Calculated properties

MACE-MPA-0 (machine-learned potential) predicts that Al3PAs2 (Imm2) (remark: without LO-TO splitting) has a highest-frequency Γ mode without LO–TO splitting of 391 cm^-1.

PBE gives Ta2AsP (P-6m2) (remark: without LO-TO splitting) a highest-frequency Γ mode without LO–TO splitting of 366 cm^-1.

PBEsol gives AlGaNP (P3m1) (remark: without LO-TO splitting) a highest-frequency Γ mode without LO–TO splitting of 664 cm^-1.

PET-MAD-S 1.6 (machine-learned potential) gives ZrHfN2 (P-6m2) (remark: without LO-TO splitting) a highest-frequency Γ mode without LO–TO splitting of 646 cm^-1.

PET-OMAD-S (machine-learned potential) gives Al2NP (P3m1) (remark: without LO-TO splitting) a highest-frequency Γ mode without LO–TO splitting of 656 cm^-1.

MACE-MPA-0 (machine-learned potential) gives Ta3As2P (Imm2) (remark: without LO-TO splitting) a highest-frequency Γ mode without LO–TO splitting of 361 cm^-1.

PBEsol predicts that titanium orthosilicate (Cmmm) (remark: without LO-TO splitting) has a highest-frequency Γ mode without LO–TO splitting of 849 cm^-1.

PET-MAD-S 1.6 (machine-learned potential) predicts that TaTiGe2Si2 (C2) (remark: without LO-TO splitting) has a highest-frequency Γ mode without LO–TO splitting of 362 cm^-1.

MACE-MPA-0 (machine-learned potential) gives GeSi2C2Sn (I-4m2) (remark: doubtful: it relaxed to a cell whose proportions differ from the given one's by over 8%; without LO-TO splitting) a highest-frequency Γ mode without LO–TO splitting of 571 cm^-1.

PET-OMAD-S (machine-learned potential) predicts that AlGaRu2 (P4/mmm) (remark: without LO-TO splitting) has a highest-frequency Γ mode without LO–TO splitting of 326 cm^-1.

LDA predicts that MoWSi4 (Cmmm) (remark: without LO-TO splitting) has a highest-frequency Γ mode without LO–TO splitting of 448 cm^-1.

MACE-MPA-0+D3(BJ) (machine-learned potential) predicts that Na5Cl3Br2 (C2/m) (remark: without LO-TO splitting) has a highest-frequency Γ mode without LO–TO splitting of 187 cm^-1.

PBEsol gives Al6NbTa (C2/m) (remark: without LO-TO splitting) a highest-frequency Γ mode without LO–TO splitting of 370 cm^-1.

PBE predicts that CoMoSi (F-43m) (remark: without LO-TO splitting) has a highest-frequency Γ mode without LO–TO splitting of 318 cm^-1.

MACE-MPA-0 (machine-learned potential) gives Pb6S5Se (P-3m1) (remark: without LO-TO splitting) a highest-frequency Γ mode without LO–TO splitting of 260 cm^-1.

PBEsol gives BPC2 (P2221) (remark: without LO-TO splitting) a highest-frequency Γ mode without LO–TO splitting of 1017 cm^-1.